Calculated properties

RuNi₂Cu₂ (I4/mmm, no. 139) | DFT-PBEsol | electronic density of states near the Fermi level (within about 0.2 eV) 1.311 states/eV per atom | spin polarisation in the vicinity of the Fermi level -47.35 % | maximum atom-resolved spin moment 0.564 Bohr magnetons
MgCu2-type BaPd₂, +1.6% biaxial strain in the (001) plane | TPSS (remark: doubtful) | electronic density of states near the Fermi level (within about 0.2 eV) 0.220 states/eV per atom
Au₂CuSn (P-6m2, no. 187) | DFT-PBE | electronic density of states near the Fermi level (within about 0.2 eV) 0.349 states/eV per atom | average Fermi velocity 9.211 10⁵ m/s
TiTaSi₄ (F222, no. 22), +2% biaxial strain in the (010) plane | DFT-r2SCAN | electronic density of states near the Fermi level (within about 0.2 eV) 0.259 states/eV per atom | average in-plane normal stress (+ tensile, − compressive) 9.156 GPa
VMoSe₄ (P-6m2, no. 187) | DFT (LDA) | electronic density of states near the Fermi level (within about 0.2 eV) 0.435 states/eV per atom | spin polarisation in the vicinity of the Fermi level -17.31 % | maximum atom-resolved spin moment 0.549 Bohr magnetons
ReWS₄ (Pm, no. 6), +3% uniaxial strain along [100] | rSCAN | electronic density of states near the Fermi level (within about 0.2 eV) 0.433 states/eV per atom
RuNiGe₄ (R-3m, no. 166) | SCAN | electronic density of states near the Fermi level (within about 0.2 eV) 0.484 states/eV per atom
Ta2NbN3 (P-6), -1% biaxial strain in the (0001) plane | DFT-PBEsol | electronic density of states near the Fermi level (within about 0.2 eV) 0.103 states/eV per atom | total energy per atom referenced to zero strain 5.121 meV atom⁻¹ | average in-plane normal stress (+ tensile, − compressive) -7.129 GPa
hcp Ag (P63/mmc), +1.5% biaxial strain in the (0001) plane | SCC-DFTB (tight binding) | electronic density of states near the Fermi level (within about 0.2 eV) 0.355 states/eV per atom | average Fermi velocity 11.10 10⁵ m/s | total energy per atom referenced to zero strain 3.498 meV atom⁻¹ | average in-plane normal stress (+ tensile, − compressive) 1.888 GPa
FeCoPd₂ (Cmmm, no. 65) | rSCAN | electronic density of states near the Fermi level (within about 0.2 eV) 0.694 states/eV per atom | average Fermi velocity 4.039 10⁵ m/s | spin polarisation in the vicinity of the Fermi level -62.47 % | maximum atom-resolved spin moment 3.272 Bohr magnetons
WO2 (P42/mnm), on the lattice of GeO2 | DFT-PBE | electronic density of states near the Fermi level (within about 0.2 eV) 0.526 states/eV per atom
Ca₂MgPdHg (Imm2, no. 44) | DFT-PBE | electronic density of states near the Fermi level (within about 0.2 eV) 0.574 states/eV per atom
BaAu₂Se₂ (I4/mmm, no. 139) | DFT-PBEsol (remark: doubtful) | electronic density of states near the Fermi level (within about 0.2 eV) 0.050 states/eV per atom
Rb₂WCl₆ (Fm-3m, no. 225) | DFT-PBE | electronic density of states near the Fermi level (within about 0.2 eV) 1.345 states/eV per atom | VRH shear modulus G 5.12 GPa | modulus of elasticity (Hill average) 13.19 GPa | C11 15.57 GPa | C12 7.85 GPa | C44 6.18 GPa
W3MoC4 (Amm2) | DFT-PBE | electronic density of states near the Fermi level (within about 0.2 eV) 0.168 states/eV per atom
RhCo₄ (R-3m, no. 166) | SCAN | electronic density of states near the Fermi level (within about 0.2 eV) 0.781 states/eV per atom | spin polarisation in the vicinity of the Fermi level -63.52 % | maximum atom-resolved spin moment 1.979 Bohr magnetons